Mg6Ni16As7 [Fm-3m] | DFT-r2SCAN | average volume per atom 13 Å³ per atom
Fe5Ga2Si [Pmmn] | DFT-r2SCAN | enthalpy of formation -0.1 eV/atom
CS₂O₃F₂ [P3₁21], scheme: MBD, parts: molecules | HSE06+TS (on r2SCAN+rVV10's structures) | E_latt (HSE06+TS) 69.8 kJ mol⁻¹
LiCdFeF₆ [P3̄1c] | DFT-HSE06 | average volume per atom 12 Å³ per atom
LiNi₂O₄ [P4₃32] | r2SCAN+U | bulk modulus B0 147 GPa
Ba₂ZnSe₃ [Pnma] | derived from G0W0 from HSE06 | G0W0 correction to the HSE06 band gap 0.74 eV
beta-KSiH3 [Pnma], (010) surface | DFT-r2SCAN | surface formation energy 0.2 J/m^2
Na₃Sn [I4/mmm] | DFT-r2SCAN | magnetization M 0.0 Bohr magnetons per atom
MnPd₆Zn₅ [Cmmm], (021) slab | DFT-r2SCAN | surface formation energy 1.6 J/m^2
TmPt₂B [P6₂22], (112̄3) slab | DFT-r2SCAN | surface formation energy 2.0 J/m^2
Na₂LiMg(CO₃)(PO₄) [P2₁/m] | r2SCAN+U | bulk modulus B0 67 GPa
TiSb12O20 [I23] | DFT-r2SCAN | magnetization M 0.0 Bohr magnetons per atom